Simulation summary

Task: estimate the DFT (r2SCAN) result for rhombohedral NdCu4P2 [R-3m] (remark: 4f levels left out).
Answer: computed band gap 0.0 eV

Task: estimate the DD-r2SCANH with spin-orbit coupling result for monoclinic Cs5As3O10 [C2/c].
Answer: computed band gap 7.6 eV

Task: estimate the HSE06+D3 result for Pb2SeI2 [R-3m].
Answer: computed band gap 1.8 eV

Q: What does hybrid DFT (HSE06) give for trigonal La2Bi3RhTe9 [P31m] (remark: without spin-orbit coupling)?
A: The computed band gap is 1.0 eV.

Q: What does hybrid DFT (HSE06) give for monoclinic Cu7MgMo3O16(SO4) [Pm]?
A: The computed band gap is 3.2 eV.

Task: estimate the DD-RSH-CAM with spin-orbit coupling result for WF6 [Pnma].
Answer: computed band gap 10.5 eV

Task: estimate the hybrid DFT (HSE06) result for Gd6Y6Mg3Al10Si6O48 [R-3].
Answer: computed band gap 5.6 eV

Q: What does hybrid DFT (HSE06) give for monoclinic YGeNbO6 [P21/c]?
A: The computed band gap is 4.6 eV.

Task: estimate the hybrid DFT (HSE06) result for Li4C3 [C2/m].
Answer: computed band gap 0.9 eV

Task: estimate the DFT (r2SCAN) result for trigonal Ti14Nb5O4N17 [P3m1].
Answer: computed band gap 0.0 eV

Q: What does hybrid DFT (HSE06) give for rhombohedral Ba2ThTiO6 [R-3]?
A: The computed band gap is 4.5 eV.

Task: estimate the r2SCAN+U+rVV10 result for triclinic Cr9Si2O15(CH3)2(BO3) [P-1].
Answer: computed band gap 2.9 eV

Task: estimate the hybrid DFT (HSE06) result for BiMg3Al5Te9 [P1].
Answer: computed band gap 2.6 eV

Task: estimate the DFT (r2SCAN) result for trigonal CuRu2O6 [P321].
Answer: computed band gap 0.0 eV

Task: estimate the hybrid DFT (HSE06) result for monoclinic TiSi11N16 [Pm].
Answer: computed band gap 3.5 eV

Task: estimate the hybrid DFT (HSE06) result for Zn8Ge3SiO16 [P-4m2].
Answer: computed band gap 3.7 eV